Calculated properties

alpha-sodium disulfide in P-62m, (10-10)-oriented surface, 4.4 Å film / optB88-vdW (remark: doubtful: it includes the strain energy of another functional's geometry) / surface energy σ: 0.5 J/m²
Al3 Ir1 in Pm-3m, Mn-for-Ir substitution (MnIr), 1 in 8 / DFT (PBEsol) / unit-cell parameter a: 3.844 Å / average distance from the dopant site to its 12 nearest neighbors: 2.710 Å / ΔV_atom/V_atom: -0.132 %
ordered Ge0.5Sn0.5O2 in P21/c, (001)-oriented surface, 5.1 Å film / HSE06@PBE / calculated band gap E_g: 2.6 eV
Ga1 O3 Y1 in R-3c / DFT (PBE) / volumetric mass density: 6.038 g/cc / average nearest-neighbor distance ⟨d_NN⟩: 2.039 Å / unit-cell parameter a: 5.492 Å / unit cell dimension c: 13.05 Å / mean interatomic distance between gallium and its 6 nearest neighbouring atoms: 1.994 Å
Ta1 W1, (100) film, about 11 Å thick, with Mo for the outermost Ta / WC / DOS within ~0.2 eV of E_F: 1.234 states/eV per atom
K4 P2 Zn1 in R-3m, neutral vacant Zn site (VZn), 28-atom cell / DFT (r2SCAN) / mean radial displacement of the defect's first coordination shell (positive outward): -1.005 Å / greatest distance moved by any host atom: 1.737 Å
Cu2NI in C2, (100) surface, 7.0 Å film / DFT (PBEsol) / DOS within ~0.2 eV of E_F: 0.507 states/eV per atom
ordered InGa0.5Al0.5O3 in R3 / DFT (PBEsol) / heat of formation: -2.1 eV atom⁻¹